DFT results

DFT-r2SCAN run on LaPd2Zn5 [Immm, #71] finished: bare conduction-electron plasma energy Ep = 5.29 eV, lowest principal unscreened plasma frequency = 4.15 eV, lowest-energy plasmon = 11.50 eV, −ε1/ε2 at 633 nm = 1.3, percentage of solar radiation absorbed by an opaque slab = 26 %, VLT (10 nm film) = 31 %